Formula; Space group; System; Theory; Remark; Result
the reaction Mo((CH3)3CN)2(N(CH3)2)2* → Mo((CH3)3CN)2(N(CH3)2)* + N(CH3)2* on Si-terminated tetragonal MoSi2(112) precovered with 3.6 I per nm²; -; 1.65 nm² cell; RPBE//rev-vdW-DF2; "the clean surface was searched harder than the layer; no saddle was found on the path; it binds differently on the clean surface"; shift in the gas-referenced energy maximum of the proposed path relative to the clean surface 2.20 eV
In-Ga-Zn oxide (amorphous, 3:2:1 metal atomic ratio); -; "O atom (neighbours In at 2.03 Å (which has 4 O), Ga at 2.12 Å (4 O), In at 2.15 Å (6 O), In at 2.28 Å (5 O); 2.33 Å from the defect) at an O vacancy holding one H (charge +1; as H on metal; the missing O was bonded to 1 In, 1 Ga and 1 Zn; nearest metals Ga at 1.8 Å, Zn at 1.9 Å, In at 2.3 Å, Ga at 3.2 Å and Ga at 3.5 Å)"; DFT (r2SCAN); "not checked against measurements; a learned potential made the glass; without the cell's charged background, about 0.2 eV higher per unit of positive charge; with the core hole its sign may differ"; "O 1s binding energy shift in the initial-state approximation, relative to the O mean in the pristine film 0.74 eV; O 1s binding energy shift without final-state effects, relative to the same atom in the absence of the defect 1.07 eV"
wurtzite AlN; P63mc; Ca on Al's site next to a vacancy of N, charge -1, spin 1/2, about C1 symmetry, nucleus: N with 4 Al at 1.88 Å, 1.88 Å from the atom with the most spin; r²SCAN on HSE06 geometries; in a test radical the isotropic part was over 25% off the all-electron value; "a_iso(¹⁴N) 17.2 MHz; dipolar hyperfine coupling T of ¹⁴N (A∥ = A_iso + 2T) 1.74 MHz"
hydroxylated α-Al2O3(0001), with 15.3 bridging OH per nm²; -; "band of the symmetric Hf-O stretch of O bonded to two Al and Hf (mixed with the skeletal bend at Al bonded to six O; bend of OH bonded to two Al and Hf; one mode per cell) at the reacting site before the step O-H* + (O)2HfCl2* → (O)3HfCl* + HCl (earlier: HfCl4 binds at O-H and loses Cl as HCl, then the grafted group loses Cl as HCl to another O-H), 1.4 nm² cell"; DFT-PBEsol; "not checked against measurements; rough, from few k-points"; IR band intensity per simulation cell (sum over both field directions parallel to the surface) 250 km/mol
amorphous indium-zinc oxide (2:1 In:Zn); -; "10 non-hydroxyl O atoms (those within 4 Å of the defect) at interstitial H (charge +1; as a hydroxyl; nearest metals In at 2.6 Å, In at 2.6 Å, In at 2.6 Å, In at 2.7 Å and Zn at 2.8 Å)"; DFT (r2SCAN); "not checked against measurements; a learned potential made the glass; includes a lasting rearrangement of the glass; without the cell's charged background, about 0.2 eV higher per unit of positive charge"; site-averaged initial-state O 1s CLBE shift relative to the same sites without the defect 0.04 eV
reaction Ti(C6H6)2* → Ti(cyclo[CCHCHCHCHCH])(C6H6)* + H* on Si-terminated C54-TiSi2(111) precovered with 13.2 H per nm²; -; 1.82 nm² cell; rev-vdW-DF2; "this method missed its lab check on clean surfaces' barriers; the layer has a lower arrangement that the search missed; the surface itself rearranges; counts from the reactant's rearranged layer; the search may have missed a lower arrangement of the layer; may include a further rebuilding of the surface; it binds differently on the clean surface"; transition-state energy relative to that on the clean surface, both referenced to the gas phase 0.63 eV
clean Ir(111) single-crystal surface; -; ordered monolayer of the amine C18H39N (R-NH2 → RNH2*, R = octadecyl); BEEF-vdW on rev-vdW-DF2 geometries; this kind of calculation missed its lab check; optimal packing density among 3.93, 4.49 and 5.24 (lowest energy per molecule) 3.93 molecules/nm²
C; Fd-3m; Y_{C}, charge 0, spin 1/2, about Cs symmetry, nucleus: C with 3 C at 1.46 to 1.50 Å and 1 Y at 1.94 Å, with the most spin, mean of 2 alike; PBEsol on HSE06 geometries; -; "¹³C Fermi contact term a 27.0 MHz; dipolar ¹³C hyperfine coupling constant T (A∥ = a_iso + 2T) 35.3 MHz; Voronoi atomic spin population ρ 0.274 electrons"
GaSb; F-43m; recoiling Ga atom, bonded to 4 Sb, 144-atom cell at 0 K, kicked about 3° off [110], 38° from pointing at a bonded neighbour, on a line that passes 0.2 Å from the Ga atom 4.3 Å ahead; r²SCAN molecular dynamics; -; "largest single-atom E_kin excluding the struck atom, following a recoil of 6.91 eV 1.4 eV; largest single-atom E_kin excluding the struck atom, following a recoil of 7.57 eV 1.5 eV; largest single-atom E_kin excluding the struck atom, following a recoil of 8.29 eV 1.6 eV"
monoclinic HfO₂; -; Ta_{Hf}-Zr_{Hf} associate, charge 0, spin 1/2, about C1 symmetry, nucleus: Zr with 7 O at 2.04 to 2.28 Å, part of the defect, 3.4 Å from the atom with the most spin; PBEsol on HSE06 geometries; "hardly checked against measurements for such a metal; the isotropic part lacks core polarization"; ⁹¹Zr dipolar hyperfine term T (A∥ = a_iso + 2T) 1.77 MHz
the reaction Nb(CH3)3Cl2* → Nb(CH3)3Cl* + Cl* on Si-terminated NbSi2(10-12) precovered with 6.5 CH3 per nm²; -; 1.53 nm² cell; optB88-vdW//rev-vdW-DF2; "the same calculation in rev-vdW-DF2 missed its lab check on clean surfaces' barriers; the barrier may be far too high, as the path may not begin at the reactant's lowest pose; the surface itself rearranges; the layer rearranges into a higher form than its reference, and a lower one may exist; may include a further rebuilding of the surface; no saddle was found on the path"; apparent activation energy along the proposed path, relative to the reactant in the gas phase 1.29 eV
SiH3 adsorbed on Mo(110) precovered with 1.7 acac per nm²; -; 1.75 nm² cell, acac: acetylacetonate; optB88-vdW//rev-vdW-DF2; "the same calculation in rev-vdW-DF2 missed its lab check on clean surfaces; an adsorbed state may be short-lived; the search may have missed a lower arrangement of the layer; the clean surface's cell may differ in width"; change in adsorption energy relative to the clean surface (positive = weaker binding) -0.03 eV
amorphous gallium-zinc oxide (1:2 Ga:Zn); -; Ga atom (bonded to 4 O at 1.84 to 1.91 Å), defect-free, quenched sample 6; HSE06 on r²SCAN geometries; "such values missed their lab check; a learned potential made the glass"; ⁷¹Ga C_Q 15.4 MHz
tetragonal SnO₂ (P42/mnm) doped with 5.7×10²⁰ cm⁻³ P (2.08% of the Sn sites); -; periodic array of neutral dopants, at the undoped r2SCAN lattice; DFT (r2SCAN); not checked against measurements; "mean linear strain ε_lin if the fixed-cell constraint were released -0.159 %; fractional change in the c lattice constant if the supercell were relaxed -0.220 %; lattice strain perpendicular to the c axis upon cell relaxation -0.129 %; relative change in lattice parameter per unit dopant concentration -2.77 Å³; calculated lattice-strain component of ΔE_g upon doping 0.058 eV"
4H-SiC; P6₃mc; fluorine-on-carbon substitution neighboring a vanadium-on-silicon substitution, 4H polytype, charge +3, spin 1/2, on the quasi-cubic site of C and the quasi-cubic site of Si, about C1 symmetry, nucleus: C with 3 Si at 1.86 to 1.87 Å and 1 V at 1.96 Å, 1.96 Å from the atom with the most spin; r²SCAN on HSE06 geometries; in a test radical the isotropic part was over 25% off the all-electron value; "¹³C Fermi contact term a -8.86 MHz; dipolar ¹³C hyperfine coupling constant T (A∥ = a_iso + 2T) 3.61 MHz"
a single Pt adatom on monolayer WS2; -; -; transition-state theory on PBEsol with r²SCAN+rVV10's prefactor; the same calculation in r2SCAN+rVV10 missed its lab check on barriers; "site-to-site jump frequency per path along the easiest direction at 25 °C 4.4 s⁻¹; site-to-site jump frequency per path along the easiest direction at 100 °C 1200 s⁻¹; site-to-site jump frequency per path along the easiest direction at 250 °C 730000 s⁻¹; site-to-site jump frequency per path along the easiest direction at 400 °C 2.5e+07 s⁻¹"